1. ZB gallium arsenide, C in an interstitial position (C<sub>i</sub>), charge +1, spin 1/2, about C2v symmetry, nucleus: As with 4 Ga at 2.43 to 2.46 Å, 5.55 Å from the atom with the most spin, mean of 4 alike: r2SCAN on HSE06 geometries arsenic-75 quadrupolar coupling constant C<sub>Q</sub> 6.27 MHz, atomic spin population (Voronoi partitioning) 0.012 electrons